DFT results

HISS run on Pt2Ir2La2P3 in I-4m2, no. 119, (100) slab, 6.1 Å thin film (remark: doubtful: it includes the strain energy of another functional's geometry) finished: specific surface energy = 1.7 J/m2
BEEF-vdW run on AlIn4Sb5 in I-4m2, no. 119, (100) slab, 6.9 Å thin film (remark: doubtful: it includes the strain energy of another functional's geometry) finished: specific surface energy = 0.4 J/m2
PET-OMAD-S (machine-learned potential) run on HfMoN2 in P-6m2, (11-20) surface, 7.3 Å film finished: specific surface energy = 2.3 J/m2
r2SCAN run on Sc2Sb in P4/nmm, no. 129, (101) slab, 14.7 Å thin film finished: specific surface energy = 1.5 J/m2
SevenNet-0 (machine-learned potential) run on HfMg2O4 in C2/m, no. 12, (100) slab, 15.8 Å thin film finished: specific surface energy = 0.6 J/m2
PET-MAD-S 1.6 (machine-learned potential) run on Sn2CdMgK4 in P-6m2, no. 187, (11-20) slab, 13.0 Å thin film finished: specific surface energy = 0.3 J/m2
WC run on Cu6Pd5Fe in Immm, no. 71, (001) slab, 11.5 Å thin film (remark: doubtful: it includes the strain energy of another functional's geometry) finished: specific surface energy = 1.9 J/m2
optB88-vdW run on GaNi2Pt in I-4m2, no. 119, (100) slab, 3.7 Å thin film (remark: doubtful: it includes the strain energy of another functional's geometry) finished: specific surface energy = 2.1 J/m2
HSE06 run on InHf2C in R3m, no. 160, (11-20) slab, 9.8 Å thin film (remark: doubtful: it includes the strain energy of another functional's geometry) finished: specific surface energy = 2.3 J/m2
PET-OMAD-S (machine-learned potential) run on BaHOCl in Pnma, (010) surface, 7.1 Å film finished: specific surface energy = 0.3 J/m2
PBEsol run on PdLiKCl6 in P312, no. 149, (11-20) slab, 9.4 Å thin film finished: specific surface energy = 0.4 J/m2
PBEsol run on Ba2Sr3Pd in Immm, (100) surface, 8.8 Å film finished: specific surface energy = 0.5 J/m2
TM run on Sn2Te5 in C2/m, no. 12, (100) slab, 17.5 Å thin film (remark: doubtful: it includes the strain energy of another functional's geometry) finished: specific surface energy = 0.1 J/m2
r2SCAN+D3(BJ) run on SnCs2BrI3 in Immm, no. 71, (100) slab, 8.6 Å thin film (remark: doubtful: the k-mesh, or the interpolation on it, may be too coarse) finished: specific surface energy = 0.2 J/m2
PBEsol run on AgZnTe2 in I-42d, (110) surface, 6.6 Å film finished: specific surface energy = 0.4 J/m2
r2SCAN+rVV10 run on AlZn5Cu6 in Cmmm, no. 65, (010) slab, 18.9 Å thin film finished: specific surface energy = 1.6 J/m2
HSE06 run on NaRbO in P4/nmm, no. 129, (100) slab, 8.1 Å thin film finished: specific surface energy = 0.3 J/m2
r2SCAN run on Zr3N4 in R-3m, no. 166, (11-20) slab, 5.1 Å thin film finished: specific surface energy = 2.4 J/m2
BLYP run on AuPtW in P4/nmm, no. 129, (100) slab, 5.5 Å thin film (remark: doubtful: it includes the strain energy of another functional's geometry) finished: specific surface energy = 1.0 J/m2
HSE06 run on Al3Ni3PtCo in P4mm, no. 99, (110) slab, 10.0 Å thin film (remark: doubtful: it includes the strain energy of another functional's geometry) finished: specific surface energy = 2.0 J/m2
PBEsol+SOC run on PdV in P4/mmm, no. 123, (110) slab, 7.5 Å thin film finished: specific surface energy = 2.5 J/m2
SG4 run on Sc6ZnAl5 in Cmmm, (010) surface, 14.2 Å film (remark: doubtful: it includes the strain energy of another functional's geometry) finished: specific surface energy = 1.5 J/m2
WC run on HgK4P2 in R-3m, no. 166, (11-20) slab, 14.0 Å thin film (remark: doubtful: it includes the strain energy of another functional's geometry) finished: specific surface energy = 0.4 J/m2
PBEsol run on IrRhAl4 in C2/m, (010) surface, 3.6 Å film finished: specific surface energy = 1.9 J/m2